O$_5$TiW (space group Amm2, orthorhombic) was studied in PBEsol, where its volume equals 12.9 A^3/atom.

Within PBEsol, O$_6$Pb$_2$SnTi (space group P4/mmm, tetragonal) is found to have a lattice parameter a of 4.010 Å, a c-axis lattice parameter of 7.967 Å, a crystallographic density D$_x$ of 8.774 g cm⁻³, an average nearest-neighbor distance of 2.131 Å, a shortest bond length from O to its first coordination sphere of 1.916 Å and a longest O–neighbour distance in the first coordination sphere of 2.067 Å.

In2GaSb2As (space group Imm2) was studied in MACE-MPA-0 (machine-learned potential), where its isotropic shear modulus μ (Hill approximation) equals 20.66 GPa, its Young's modulus (Voigt–Reuss–Hill average) equals 53.87 GPa, its VRH Poisson's ratio equals 0.304, its H$_V$ (empirical estimate) equals 3.119 GPa, its speed of sound (longitudinal, polycrystalline) equals 3.693 km/s and its transverse acoustic velocity v$_T$ in polycrystalline form equals 1.960 km/s.

N$_8$Nb$_7$Zr (space group Cmmm, orthorhombic) was studied in PET-OMAD-S (machine-learned potential), where its volume equals 10.6 A^3/atom.

A sheet of SnSeTe was studied in PBEsol, where its near-Fermi-level density of states (DOS, window half-width ≈ 0.2 eV) equals 0.194 states/eV per atom.

Co$_2$Cu (space group I4/mcm, tetragonal) was studied in EAM (force field), where its softest optical mode frequency at q = 0 (negative if unstable) equals -70.52 cm-1.

Within PBE, O$_9$Pb$_3$Ti$_2$Zr (space group P4/mmm, tetragonal) (remark: doubtful: it includes the strain energy of another functional's geometry) is found to have a ΔE$_f$ of -2.30 eV atom⁻¹.

Within PBEsol, BiNiSc (space group F$\bar{4}$3m, cubic) (constrained to the ScNiSb lattice) (remark: without LO-TO splitting) is found to have a top zone-centre optical mode of 253 cm-1.

Within PET-OMAD-S (machine-learned potential), GaB2N2P (space group P3m1) is found to have a bulk elastic modulus of 203 GPa.

Within LDA, FeMnO$_6$Sr$_2$ (space group P4/mmm, tetragonal) (+1.5% (001) biaxial strain) is found to have a calculated E$_g$ of 0.00 eV.

In$_3$Mg (space group Pm$\bar{3}$m, cubic) was studied in PET-MAD-S 1.6 (machine-learned potential), where its ΔE$_f$ equals -0.07 eV atom⁻¹.

AlN (space group Fm-3m) was studied in PET-MAD-S 1.6 (machine-learned potential), where its ΔE$_f$ equals -1.49 eV atom⁻¹. As measured, AlN (hexagonal, P63mc) has a formation enthalpy of -1.64 eV/atom (298 K).